Crystal, Space group, Functional, Result
K2TeF7, C2/c, r2SCAN, Te spin moment magnitude (with SOC) 0.15 Bohr magnetons
ScTaFeRu, F-43m, r2SCAN, Fe spin moment magnitude (with SOC) 0.85 Bohr magnetons
V4NiAuC2, P-6m2, r2SCAN, Ni spin moment magnitude (with SOC) 0.21 Bohr magnetons; spin contribution to the total magnetic moment with SOC 0.19 μB per formula unit
Ca2HfVO6, P21/c, r2SCAN+U, V spin moment magnitude (with SOC) 0.80 Bohr magnetons; spin contribution to the total magnetic moment with SOC 1.00 μB per formula unit
YbPtAs, No. 194, r2SCAN, Yb spin moment magnitude (with SOC) 0.22 Bohr magnetons
Gd₃SnO, No. 221, r2SCAN, Gd spin moment magnitude (with SOC) 7.06 Bohr magnetons
Ti2CrCoPt2Al2, P-4m2, r2SCAN, Ti spin moment magnitude (with SOC) 0.17 Bohr magnetons; Cr spin moment magnitude (with SOC) 0.96 Bohr magnetons; Co spin moment magnitude (with SOC) 1.59 Bohr magnetons; spin contribution to the total magnetic moment with SOC 0.99 μB per formula unit
LaYbO3, Pnma, r2SCAN, Yb spin moment magnitude (with SOC) 0.86 Bohr magnetons; spin contribution to the total magnetic moment with SOC 0.92 μB per formula unit
HfCrP, No. 189, r2SCAN, Cr spin moment magnitude (with SOC) 2.21 Bohr magnetons; spin contribution to the total magnetic moment with SOC 2.14 μB per formula unit
K₄LiPa₃Se₈, No. 166, r2SCAN+rVV10, Pa spin moment magnitude (with SOC) 1.02 Bohr magnetons; spin contribution to the total magnetic moment with SOC 3.76 μB per formula unit
CaWF₅, No. 15, r2SCAN+U, W spin moment magnitude (with SOC) 1.43 Bohr magnetons
BiMn₂Se₄, No. 63, r2SCAN, Mn spin moment magnitude (with SOC) 4.14 Bohr magnetons; spin contribution to the total magnetic moment with SOC 8.94 μB per formula unit
In₂UBr₆, No. 14, r2SCAN+U, U spin moment magnitude (with SOC) 1.85 Bohr magnetons; spin contribution to the total magnetic moment with SOC 1.90 μB per formula unit
BiCu₃Ni₄O₁₂, No. 204, r2SCAN+U, Ni spin moment magnitude (with SOC) 1.17 Bohr magnetons; spin contribution to the total magnetic moment with SOC 4.00 μB per formula unit
Tl2NiI6, C2/m, r2SCAN+U+rVV10, Ni spin moment magnitude (with SOC) 1.17 Bohr magnetons; spin contribution to the total magnetic moment with SOC 0.52 μB per formula unit
Fe₂PaHfO₈, No. 119, r2SCAN+U, Fe spin moment magnitude (with SOC) 3.57 Bohr magnetons; spin contribution to the total magnetic moment with SOC 9.00 μB per formula unit
CsOsHCl₆, No. 2, r2SCAN+rVV10, Os spin moment magnitude (with SOC) 1.06 Bohr magnetons
FePd₁₂Sn₃, No. 123, r2SCAN, Fe spin moment magnitude (with SOC) 3.63 Bohr magnetons; spin contribution to the total magnetic moment with SOC 4.79 μB per formula unit
PbTh₂N₂, No. 139, r2SCAN, Pb spin moment magnitude (with SOC) 0.00 Bohr magnetons
KPb₂OsO₆, No. 14, r2SCAN, Os spin moment magnitude (with SOC) 0.43 Bohr magnetons; spin contribution to the total magnetic moment with SOC 0.92 μB per formula unit
BaAgW₂O₈, No. 2, r2SCAN, Ag spin moment magnitude (with SOC) 0.38 Bohr magnetons
Mg4HfAu5, P4/mmm, r2SCAN, Hf spin moment magnitude (with SOC) 0.30 Bohr magnetons; spin contribution to the total magnetic moment with SOC 0.54 μB per formula unit
AcCoPaO₅, No. 15, r2SCAN+U, Co spin moment magnitude (with SOC) 2.48 Bohr magnetons
Ta3Co, Pm-3n, r2SCAN, Co spin moment magnitude (with SOC) 0.98 Bohr magnetons